Simulation summary

Si-I, Zn substitutional neighboring a Sn substitutional, charge -1, spin 1/2, about C3v symmetry, nucleus: Si with 4 Si at 2.35 to 2.36 Å, 5.99 Å from the atom with the most spin, mean of 3 alike by PBEsol on HSE06 geometries -> integrated spin magnetization in the atom's Voronoi volume 0.013 electrons